Computed values

- Si(100)-2×1 with the dangling bond of every dimer atom saturated by one H, etch step (*Si)2(*SiH)SiH + HCl(g) → (*Si)2SiHCl + *SiH2 (HCl breaking the Si-Si dimer bond; doped with P; P in place of a subsurface Si, two bonds from the site), simulation cell of 1.18 nm²: transition-state theory on HSE06-D3(BJ)//r2SCAN+rVV10 (remark: r2SCAN+rVV10 missed its lab check on barriers; a state is metallic, and so sensitive to the k-mesh; for very heavy doping, and the dopant's effect is uncertain by about 0.1 eV; its electronic state is in doubt) log10 of the rate of crossing the barrier in s⁻¹ (from the gas at 1 Torr, per free site, 25 °C) -14.9, log10 of the rate of crossing the barrier in s⁻¹ (from the gas at 1 Torr, per free site, 250 °C) -6.8, log10 of the rate of crossing the barrier in s⁻¹ (from the gas at 1 Torr, per free site, 600 °C) -2.3, log10 of the rate constant of crossing the barrier in s⁻¹ (from the adsorbed state, 25 °C) -8.8, log10 of the rate constant of crossing the barrier in s⁻¹ (from the adsorbed state, 250 °C) 0.3